DFT results

Crystal; Symmetry; measured; Theory; Remark; Net moment [μB/atom]
Os4RuWTa2B2; P4/mbm; -; GGA-PBE; -; 0.0
Ba3ZnON2; P4/mmm; -; r²SCAN; -; 0.0
U3Si; I4/mcm; -; GGA-PBE; -; 0.0
BaYCuCoO5; P4mm; -; r2SCAN+rVV10; -; 0.0
VClF3; Aea2; -; r2SCAN+rVV10; -; 0.0
BaSiOS2; Ama2; -; r2SCAN+rVV10; -; 0.0
Pt6Lu2B; P4/mmm; -; r²SCAN; -; 0.0
Pb4Mn3AlO16B4; P-1; -; r2SCAN+U; -; 0.4
lithium gallium sulfide; P3121; -; r2SCAN+rVV10; -; 0.0
stannite CdAg2GeSe4; -; -; r2SCAN+rVV10; -; 0.0
Ir2Os2Li; P63/mmc; -; r²SCAN; -; 0.0
Rh5TlS8; C2/m; -; r²SCAN; -; 0.0
CoRe7N2; Pmm2; -; r²SCAN; -; 0.0
AlRbSb2; Cc; -; r2SCAN+rVV10; -; 0.0
FeNiPr2O6; P21/c; -; r2SCAN+U; 4f moments left out; 0.6
potassium bromate; R3m; -; r2SCAN+rVV10; -; 0.0
orthorhombic RuScSi; -; -; r²SCAN; -; 0.0
GdHg7; Fm-3m; -; r²SCAN; -; 1.1
YInAs2O8; I-4m2; -; r2SCANh; -; 0.0
MoAgK2F6; Fm-3m; -; r2SCAN+U; the magnetic order is undecided; 0.3
Ru7Hf4As6; Im-3m; -; GGA-PBE; -; 0.0
BaNaSb; Pnma; -; r²SCAN; -; 0.0
MnNi2Si; I4/mmm; -; r²SCAN; -; 1.2
MnFeCoNi; P4mm; MnFeCoNi (fcc, Fm-3m): saturation moment per atom = 0.19 μB (as-cast, not at 0 K); r²SCAN; -; 2.4
ordered Rb0.5Li0.5LuO2; R-3m; -; r2SCANh; -; 0.0
Sc2Al; P-62c; -; r²SCAN; -; 0.3
VCrF4; P21/c; -; r2SCAN+U; -; 1.2
AcCs3Br6; R-3c; -; r2SCAN+rVV10; -; 0.0
rutile-type manganese difluoride; -; -; r2SCAN+U+rVV10; -; 0.0
Ir6Mn6Ti; Cmmm; -; r²SCAN; -; 0.0
CoMnSi4; Pmmm; -; r²SCAN; -; 0.0
Al3B5C; P-62m; -; GGA-PBE; -; 0.0